Calculated properties

| Crystal | Space group | Method | Mass density [g/cc] | Energy relative to competing phases [meV atom⁻¹] | Cohesive energy [eV/atom] |
|---|---|---|---|---|---|
| monoclinic La5K7H2O10 | C2/m | DFT-r2SCAN | 4.14 | 36 | 4.85 |